Computed values

formula, space group, functional, formation energy referenced to the Pm phases of YScTa2Ir4Sb4 and YScTa2Ir4P4 [meV per atom]
YScTa2Ir4SbP3, "Pm, No. 6", HSE, 24.83
YScTa2Ir4Sb2P2, Pm, HSE, 41.01